| Crystal | Space group | System | Method | Volume [Å3/atom] |
|---|---|---|---|---|
| tetragonal CdAl2SnP4 | No. 121 | - | r2SCAN | 22.8 |
| trigonal Cs2Te·3H2O | No. 156 | - | r2SCAN | 19.2 |
| rhombohedral CdGe5Te6 | No. 160 | no spin | r2SCAN+rVV10 | 28.1 |
| trigonal Ge2PoO6 | No. 162 | - | HSE06 | 11.2 |